At the LDA level, MgCdZn2O4 (R3m) (+1% biaxial strain in the (11-20) plane) shows a volume per atom of 13 Å³/atom.
At the GGA-PBEsol level, Cu2SiSe3 (P21/c) shows a hole conductivity effective mass (directional harmonic mean) of 1.042 m_0.